Simulation summary

| formula | symmetry | case | method | result |
|---|---|---|---|---|
| cubic Ta3W5 | Im-3m, cubic | - | HSE | minimum optical phonon frequency ω_min at the Γ point (imaginary modes negative) 148.7 cm-1 |
| chalcopyrite MgSiP2 | I-42d | at 1 GPa | r²SCAN | minimum optical phonon frequency ω_min at the Γ point (imaginary modes negative) 131.0 cm-1; isotropic average of the lattice thermal conductivity tensor at 300 K 26.63 W/(m·K); phonon thermal conductivity perpendicular to the c-axis at 300 K 26.80 W/(m·K); c-axis lattice thermal conductivity at 300 K 26.29 W/(m·K); isotropic average of the lattice thermal conductivity tensor at 300 K in the absence of isotopic disorder 27.28 W/(m·K) |